{"compound": "RuO2", "space_group": "Pa-3", "system": "P substituting for O, 1 in 32", "method": "r2SCAN meta-GGA", "near-Fermi-level density of states (DOS, window half-width ≈ 0.4 eV) [states/eV per atom]": 0.555}
{"compound": "Ba2In7Al", "space_group": "C222", "method": "BLYP", "near-Fermi-level density of states (DOS, window half-width ≈ 0.4 eV) [states/eV per atom]": 0.309}